{"compound": "rhombohedral Ir2CoGa4", "space_group": "R-3m", "method": "HSE", "DOS within ~0.4 eV of EF [states/eV per atom]": 0.395}
{"compound": "InCr4CoSe8", "space_group": "F-43m", "system": "neutral Co-on-Cr antisite, 28-atom cell", "method": "N12", "DOS within ~0.4 eV of EF [states/eV per atom]": 0.464, "spin polarization near the Fermi level [%]": 54.66, "cell spin magnetic moment [Bohr magnetons]": 16.6, "largest single-site spin moment (m_max) [Bohr magnetons]": 2.811}
{"compound": "Ca2MnPd9", "space_group": "P4/mmm", "method": "optB88-vdW", "DOS within ~0.4 eV of EF [states/eV per atom]": 0.786, "spin polarization near the Fermi level [%]": -2.25, "largest single-site spin moment (m_max) [Bohr magnetons]": 3.853}
{"compound": "Ti5Sn3", "space_group": "P63/mcm", "system": "Sc substituting for Ti (15-fold site), 1 in 20", "method": "HSE", "DOS within ~0.4 eV of EF [states/eV per atom]": 0.499}
{"compound": "orthorhombic MoPt2Si3", "space_group": "Pmc21", "method": "r²SCAN", "DOS within ~0.4 eV of EF [states/eV per atom]": 0.197}
{"compound": "MnFeSi2", "space_group": "Fm-3m", "system": "Re substituting for Mn, 1 in 8", "method": "HSE", "DOS within ~0.4 eV of EF [states/eV per atom]": 0.452}
{"compound": "tetragonal MnFe4Pt2Ni3", "space_group": "P4mm", "system": "Cu substituting for Ni (Cu(Ni)) (site 3 of 3), 16.7% Cu-doped", "method": "GGA-PBEsol", "DOS within ~0.4 eV of EF [states/eV per atom]": 0.888, "spin polarization near the Fermi level [%]": -33.98, "cell spin magnetic moment [Bohr magnetons]": 33.42, "largest single-site spin moment (m_max) [Bohr magnetons]": 3.288}
{"compound": "Ti5Ta3N4", "space_group": "P4mm", "method": "WC", "DOS within ~0.4 eV of EF [states/eV per atom]": 0.725}
{"compound": "rhombohedral Ge3Si", "space_group": "R-3", "system": "neutral vacant Si site (Va(Si)), supercell of 64 atoms", "method": "HSEsol", "DOS within ~0.4 eV of EF [states/eV per atom]": 0.112}
{"compound": "cubic Mg3Cd5Si4", "space_group": "P-43m", "method": "SCAN", "DOS within ~0.4 eV of EF [states/eV per atom]": 0.128, "energy of mixing ΔE_mix (reference states: Mg2Si and Cd2Si, both in space group Fm-3m) [meV atom⁻¹]": -23.88}
{"compound": "Ba2InTe4", "space_group": "P21/m", "system": "La substituting for Ba (11-fold site), 1 in 8", "method": "HSE", "remark": "doubtful", "DOS within ~0.4 eV of EF [states/eV per atom]": 0.109}
{"compound": "6R-TaS2", "space_group": "R3m", "system": "Sn substituting for Ta (Sn(Ta)) (site 2 of 2), 1/8 substitution", "method": "rev-vdW-DF2", "DOS within ~0.4 eV of EF [states/eV per atom]": 0.449}